{"compound": "gaseous Ni(CO)2(CNMe)", "system": "name: dicarbonyl(methyl isocyanide)nickel", "method": "binary-encounter-Bethe (BEB) theory on G0W0 levels//ωB97X-D3(BJ)", "remark": "not checked against measurements", "total electron impact ionisation cross-section at 50 eV [Å²]": 15.5, "total electron impact ionisation cross-section at 70 eV [Å²]": 17.1, "total electron impact ionisation cross-section at 100 eV [Å²]": 17.5, "total electron impact ionisation cross-section at 200 eV [Å²]": 15.3, "total electron impact ionisation cross-section at 500 eV [Å²]": 9.94, "total electron impact ionisation cross-section at 1000 eV [Å²]": 6.32}
{"compound": "gaseous Ru(OMe)", "system": "name: methoxoruthenium", "method": "binary-encounter-Bethe (BEB) theory on G0W0 levels//ωB97X-D3(BJ)", "remark": "not checked against measurements", "total electron impact ionisation cross-section at 50 eV [Å²]": 12.7, "total electron impact ionisation cross-section at 70 eV [Å²]": 13.3, "total electron impact ionisation cross-section at 100 eV [Å²]": 12.9, "total electron impact ionisation cross-section at 200 eV [Å²]": 10.4, "total electron impact ionisation cross-section at 500 eV [Å²]": 6.20, "total electron impact ionisation cross-section at 1000 eV [Å²]": 3.78}
{"compound": "gaseous ZrCp(NMe2)2", "system": "name: (cyclopentadienyl)bis(dimethylamido)zirconium", "method": "binary-encounter-Bethe (BEB) theory on G0W0 levels//ωB97X-D3(BJ)", "remark": "not checked against measurements", "total electron impact ionisation cross-section at 50 eV [Å²]": 34.8, "total electron impact ionisation cross-section at 70 eV [Å²]": 36.3, "total electron impact ionisation cross-section at 100 eV [Å²]": 34.9, "total electron impact ionisation cross-section at 200 eV [Å²]": 27.3, "total electron impact ionisation cross-section at 500 eV [Å²]": 15.8, "total electron impact ionisation cross-section at 1000 eV [Å²]": 9.54}
{"compound": "gaseous MgCp(NEt2)", "system": "name: (cyclopentadienyl)(diethylamido)magnesium", "method": "binary-encounter-Bethe (BEB) theory on Hartree-Fock orbitals with an ωB97M-V threshold", "remark": "not checked against measurements", "total electron impact ionisation cross-section at 50 eV [Å²]": 25.4, "total electron impact ionisation cross-section at 70 eV [Å²]": 26.7, "total electron impact ionisation cross-section at 100 eV [Å²]": 25.8, "total electron impact ionisation cross-section at 200 eV [Å²]": 20.3, "total electron impact ionisation cross-section at 500 eV [Å²]": 11.8, "total electron impact ionisation cross-section at 1000 eV [Å²]": 7.11}
{"compound": "gaseous Cr(C6H6)", "system": "name: (benzene)chromium", "method": "binary-encounter-Bethe (BEB) theory on G0W0 levels//ωB97X-D3(BJ)", "remark": "not checked against measurements", "total electron impact ionisation cross-section at 50 eV [Å²]": 19.6, "total electron impact ionisation cross-section at 70 eV [Å²]": 20.3, "total electron impact ionisation cross-section at 100 eV [Å²]": 19.6, "total electron impact ionisation cross-section at 200 eV [Å²]": 15.6, "total electron impact ionisation cross-section at 500 eV [Å²]": 9.35, "total electron impact ionisation cross-section at 1000 eV [Å²]": 5.72}
{"compound": "gaseous MnCp(C2Me2)(CO)", "system": "name: (2-butyne)(carbonyl)(cyclopentadienyl)manganese", "method": "binary-encounter-Bethe (BEB) theory on Hartree-Fock orbitals with an ωB97M-V threshold", "remark": "not checked against measurements; a ground state's spin is unsure", "total electron impact ionisation cross-section at 50 eV [Å²]": 23.8, "total electron impact ionisation cross-section at 70 eV [Å²]": 25.6, "total electron impact ionisation cross-section at 100 eV [Å²]": 25.3, "total electron impact ionisation cross-section at 200 eV [Å²]": 20.6, "total electron impact ionisation cross-section at 500 eV [Å²]": 12.4, "total electron impact ionisation cross-section at 1000 eV [Å²]": 7.62}
{"compound": "gaseous RhCp(chd)", "system": "name: (1,3-cyclohexadiene)(cyclopentadienyl)rhodium", "method": "binary-encounter-Bethe (BEB) theory on G0W0 levels//ωB97X-D3(BJ)", "remark": "not checked against measurements", "total electron impact ionisation cross-section at 50 eV [Å²]": 34.5, "total electron impact ionisation cross-section at 70 eV [Å²]": 36.0, "total electron impact ionisation cross-section at 100 eV [Å²]": 34.7, "total electron impact ionisation cross-section at 200 eV [Å²]": 27.4, "total electron impact ionisation cross-section at 500 eV [Å²]": 16.0, "total electron impact ionisation cross-section at 1000 eV [Å²]": 9.69}
{"compound": "gaseous SiH2(NEt2)", "system": "name: (diethylamido)dihydridosilicon", "method": "binary-encounter-Bethe (BEB) theory on G0W0 levels//ωB97X-D3(BJ)", "remark": "not checked against measurements", "total electron impact ionisation cross-section at 50 eV [Å²]": 17.8, "total electron impact ionisation cross-section at 70 eV [Å²]": 18.6, "total electron impact ionisation cross-section at 100 eV [Å²]": 17.8, "total electron impact ionisation cross-section at 200 eV [Å²]": 13.8, "total electron impact ionisation cross-section at 500 eV [Å²]": 7.95, "total electron impact ionisation cross-section at 1000 eV [Å²]": 4.78}
{"compound": "gaseous LiH", "system": "name: lithium hydride", "method": "binary-encounter-Bethe (BEB) theory on G0W0 levels//ωB97X-D3(BJ)", "remark": "not checked against measurements", "total electron impact ionisation cross-section at 50 eV [Å²]": 3.55, "total electron impact ionisation cross-section at 70 eV [Å²]": 3.23, "total electron impact ionisation cross-section at 100 eV [Å²]": 2.79, "total electron impact ionisation cross-section at 200 eV [Å²]": 1.90, "total electron impact ionisation cross-section at 500 eV [Å²]": 1.01, "total electron impact ionisation cross-section at 1000 eV [Å²]": 0.588}
{"compound": "gaseous W(OMe)4", "system": "name: tetramethoxotungsten", "method": "binary-encounter-Bethe (BEB) theory on G0W0 levels//ωB97X-D3(BJ)", "remark": "not checked against measurements", "total electron impact ionisation cross-section at 50 eV [Å²]": 24.2, "total electron impact ionisation cross-section at 70 eV [Å²]": 25.9, "total electron impact ionisation cross-section at 100 eV [Å²]": 25.5, "total electron impact ionisation cross-section at 200 eV [Å²]": 20.7, "total electron impact ionisation cross-section at 500 eV [Å²]": 12.4, "total electron impact ionisation cross-section at 1000 eV [Å²]": 7.59}
{"compound": "gaseous Mg(NH2)(NEtMe)", "system": "name: amido(ethylmethylamido)magnesium", "method": "binary-encounter-Bethe (BEB) theory on G0W0 levels//ωB97X-D3(BJ)", "remark": "not checked against measurements", "total electron impact ionisation cross-section at 50 eV [Å²]": 17.1, "total electron impact ionisation cross-section at 70 eV [Å²]": 17.8, "total electron impact ionisation cross-section at 100 eV [Å²]": 17.1, "total electron impact ionisation cross-section at 200 eV [Å²]": 13.3, "total electron impact ionisation cross-section at 500 eV [Å²]": 7.69, "total electron impact ionisation cross-section at 1000 eV [Å²]": 4.63}
{"compound": "gaseous Fe(CO)4(SMe2)", "system": "name: tetracarbonyl(dimethyl sulfide)iron", "method": "binary-encounter-Bethe (BEB) theory on G0W0 levels//ωB97X-D3(BJ)", "remark": "not checked against measurements", "total electron impact ionisation cross-section at 50 eV [Å²]": 23.1, "total electron impact ionisation cross-section at 70 eV [Å²]": 25.4, "total electron impact ionisation cross-section at 100 eV [Å²]": 25.8, "total electron impact ionisation cross-section at 200 eV [Å²]": 21.8, "total electron impact ionisation cross-section at 500 eV [Å²]": 13.6, "total electron impact ionisation cross-section at 1000 eV [Å²]": 8.45}
{"compound": "gaseous Ta(SH)3", "system": "name: tris(sulfanyl)tantalum", "method": "binary-encounter-Bethe (BEB) theory on G0W0 levels//ωB97X-D3(BJ)", "remark": "not checked against measurements; a ground state's spin is unsure", "total electron impact ionisation cross-section at 50 eV [Å²]": 18.2, "total electron impact ionisation cross-section at 70 eV [Å²]": 18.3, "total electron impact ionisation cross-section at 100 eV [Å²]": 17.0, "total electron impact ionisation cross-section at 200 eV [Å²]": 12.7, "total electron impact ionisation cross-section at 500 eV [Å²]": 7.11, "total electron impact ionisation cross-section at 1000 eV [Å²]": 4.23}